First-principles data

Calculations on wurtzite Al0.75Sc0.25N with La on 12.5% of the cation sites (stress-free, one quasi-random Al30Sc12La6N48 cell, single domain) with LDA (remark: not checked against measurements) yield a stress-form piezoelectric constant (e33) of 2.48 C/m2, a stress-form piezoelectric constant (e31) of -0.80 C/m2, a stress-form piezoelectric constant (e15) of -0.51 C/m2 and an effective e31 of a clamped film of -2.25 C/m2. With RPBE on rescaled rev-vdW-DF2 geometries, we obtain for one silicon atom substituting for nickel in the uppermost plane of the nickel-terminated (100) face of delta-Ni2Si (lattice parameters b < a < c) (remark: the same calculation in rev-vdW-DF2 missed its lab check on pure metals) an impurity segregation energy, E(this site) − E(same site type 4.4 Å deep) of -1.41 eV. Calculations on an adatom of H on free-standing monolayer 2H-WS2 with r²SCAN+rVV10 (remark: not checked against measurements) yield a neutral-state formation energy with gaseous H2 as the reference phase of 1.87 eV. With r2SCAN, we obtain for Cl occupying Ni sites at the coincidence-lattice interface of NiAl(110) against Ta-terminated TaN(0001) (WC structure) (most favorable segregation site, 1 solute per 1.51 nm², supercell with 13:20 surface cells, rotation angle 16.1°, in-plane strains in TaN of 1.5% and -0.6%) (remark: an idealized interface, with no sites tried inside the TaN) a shortest Cl-Ta distance from the solute of 2.35 Å, a shortest Cl-Al distance from the solute of 2.72 Å, a shortest Cl-Ni distance from the solute of 2.81 Å, a shortest Cl-N distance from the solute of 3.04 Å and a Voronoi atomic volume of segregated Cl of 14.9 Å^3. Calculations on lone hafnium atom on a free-standing one-layer GaS membrane with one missing S atom in the top face (at the saddle point for penetration through the sheet) with r²SCAN+rVV10 yield an E_def of the sheet of 2.35 eV. Calculations on an In atom (bonded to 5 O at 2.07 to 2.21 Å; 2.6 Å from the defect's centre; 4.5 Å into the amorphous InGaZnO4 from the interface) at an O vacancy (charge +2; 5.2 Å into the amorphous InGaZnO4 from the interface) in a stack of a-HfO2/a-InGaZnO4 stack with r²SCAN ΔSCF on HSE06 geometries (remark: atoms' shifts narrowly missed their lab check; one small model of the interface; includes a wider rearrangement of the stack; atoms move off their sites) yield an indium 3d binding energy minus its average over the interior of the amorphous InGaZnO4 lacking the defect of 0.30 eV. Calculations on the solid phase of Os(C5H5)2 (molecular crystal, space group Pnma, 4 formula units per primitive cell, hypothetical packing copied from the Ru analogue) with r²SCAN-D4//rev-vdW-DF2 (remark: the same calculation in rev-vdW-DF2 missed its lab check on differences between like compounds) yield a static sublimation energy without vibrational contributions of 88.1 kJ mol⁻¹, a molar sublimation enthalpy Δ_subH_m(298 K) of 81.8 kJ mol⁻¹ and a D4 London dispersion contribution to the sublimation energy (no vibrations) of 51.2 kJ mol⁻¹. Calculations on the reaction [C4H4N]* + HfCp(NMe2)3 → NMe2* + [C4H4N]Hf(C5H5)(NMe2)2 (HfCp(NMe2)3 = (cyclopentadienyl)tris(dimethylamido)hafnium) at a full inhibitor layer of pyrrole (bound by pyrrole + OH* → C4H4N* + H2O; 3.3 per nm²) on OH-terminated amorphous HfO2 (6.7 OH nm⁻²) (1.19 nm² surface unit cell, gas-phase pressure of 10 Pa) with transition-state theory on rev-vdW-DF2//r²SCAN+rVV10 (remark: not checked against measurements; an unconfirmed saddle; one patch of a glass that a learned potential made; with estimated vibrations) yield a log10(r_net / s⁻¹) per site at 150 °C, competing reactions neglected of -13.6, a log10(r_net / s⁻¹) per site at 250 °C, competing reactions neglected of -12.1 and a log10(r_net / s⁻¹) per site at 350 °C, competing reactions neglected of -11.1. With transition-state theory on rev-vdW-DF2//r²SCAN+rVV10, we obtain for the reaction MoCl5 → MoCl4* + Cl* at a full inhibitor layer of benzotriazole (bound by benzotriazole → C6H5N3*; 2.0 per nm²) on bare Mo(110) (1.54 nm² cell, gas at 10 Pa) (remark: not checked against measurements; an upper limit; the inhibitors move aside, over an unknown barrier; with estimated vibrations) a log10(r_net / s⁻¹) per site at 250 °C, competing reactions neglected of 4.1, a log10(r_net / s⁻¹) per site at 400 °C, competing reactions neglected of 4.1 and a log10(r_net / s⁻¹) per site at 550 °C, competing reactions neglected of 4.0. With rev-vdW-DF2, we obtain for Al(CH3O)(CH3)2 on the Al-terminated (110) surface of Al3Ta a ΔZPVE on adsorption of 0.02 eV, a Bader charge on the adsorbate (net) of -0.79 e, a ΔΦ_ads at an area of 1.4 nm² per adsorbate of -0.34 eV and an upper end of the adsorbate's harmonic vibrational spectrum of 3013 cm-1. Calculations on Sb_3 on Si(111):CH3, one CH3 per outermost Si atom (lowest-energy isomer identified, without surface reaction) with r²SCAN+rVV10 (remark: this method missed its lab check; may include a change of the surface itself) yield a binding energy per atom relative to isolated adatoms (positive = bound) of 1.71 eV, a single-atom removal energy, referenced to an isolated adatom on the surface of 2.36 eV and a mean adsorption energy per atom relative to free atoms (positive = exothermic) of 1.86 eV. With rev-vdW-DF2 with spin-orbit coupling, we obtain for the MoSe2(1L)/In2S3(1L) stack (polar In2S3, α-In2Se3 prototype) (2×2 on √3×√3 cells, rotated by 30°, the polar layer strained to fit, as the polar layer's dipole switches from away from MoSe2 to toward it) (remark: not checked against measurements; rough, as the gap is nearly or fully closed) a shift of the MoSe2 conduction band minimum relative to that of the polar layer of -1.126 eV and a shift in mean atomic-site electrostatic potential of MoSe2 with respect to that of the polar layer of 1.145 V.